First-principles data

| Compound | Symmetry | Case | Functional | Remark | Result |
|---|---|---|---|---|---|
| Na₂LiAg₃C₆ | R32 | - | DFT (r2SCAN) | - | refractive index at 193 nm 1.425; extinction coefficient at 193 nm 0.760 |
| Ca₂ZrTiO₆ | P4/mmm | - | DFT (PBEsol) | - | refractive index at 193 nm 2.026; extinction coefficient at 193 nm 1.617; direction-averaged n(0) 2.314 |
| Rb₂Ga₂PbSn | P4mm | - | DFT (r2SCAN) | - | refractive index at 193 nm 0.418; extinction coefficient at 193 nm 1.602 |
| Ba₂CdSe₂F₂ | P4̄m2 | - | DFT (PBEsol) | - | refractive index at 193 nm 1.599; extinction coefficient at 193 nm 1.643; direction-averaged n(0) 2.251 |
| Ga₄AlP₅ | I4̄m2 | under 4.5 GPa pressure | DD-r2SCANH | doubtful | refractive index at 193 nm 2.155 |
| MoCl3 | Pm-3m | at 1 GPa | DFT (PBEsol) | - | refractive index at 193 nm 1.259 |
| SrSbAsO₆ | P312 | - | DFT (PBEsol) | - | refractive index at 193 nm 1.939; extinction coefficient at 193 nm 0.229; direction-averaged n(0) 1.877; birefringence Δn (n_e − n_o) -0.190 |
| CsGeBr3 | P4/mmm | - | DFT (r2SCAN) | - | refractive index at 193 nm 1.599; extinction coefficient at 193 nm 0.455 |
| K₂BaPtO₄ | I4̄m2 | (001)-plane biaxial strain: +2% | DFT (PBEsol) | - | refractive index at 193 nm 2.411; extinction coefficient at 193 nm 1.151 |
| Rb₂MoF₆ | P3̄m1 | same cell size and shape as Cs₂MoF₆ | DFT (r2SCAN) | doubtful: the cells may be in different spin or electronic states, so their differences needn't come from the stated change | refractive index at 193 nm 1.853; extinction coefficient at 193 nm 0.045 |
| SnC₆Si | Amm2 | +2% axial strain along [010] at fixed cross-section | rev-vdW-DF2 | - | refractive index at 193 nm 1.228; extinction coefficient at 193 nm 1.065 |
| PtCu₃ | Pmm2 | uniaxially strained by -2% along [010] | DFT (PBEsol) | doubtful | refractive index at 193 nm 1.260 |